Ti at the Ru(0001)/N-terminated WC-type TaN(0001) coincidence interface, optimal segregation site, A = 1.01 nm² per solute, coincidence lattice of 16:13 surface meshes, azimuthal rotation 13.9°, TaN strained by 2.2% and 2.2%
functional: r2SCAN
remark: an idealized interface, with no sites tried inside the TaN
distance from the Ti solute to the nearest N atom: 2.02 Å
distance from the Ti solute to the nearest Ru atom: 2.64 Å
Bader charge of solute Ti: 1.66 e
V_Vor(Ti solute): 12.4 Å3

Ti-for-Co substitution at the coincidence-site-lattice interface of CoSi2(111) (Si-terminated) and TaN(0001) (WC-type, N-terminated), optimal segregation site, A = 0.86 nm² per solute, coincidence lattice of 7:12 surface meshes, azimuthal rotation 10.9°, TaN strained by -2.2% and -2.2%
functional: r2SCAN
remark: an idealized interface, with no sites tried inside the TaN; a lower structure may exist; the clean interface may be only metastable
distance from the Ti solute to the nearest N atom: 1.89 Å
Bader charge of solute Ti: 1.69 e
V_Vor(Ti solute): 12.5 Å3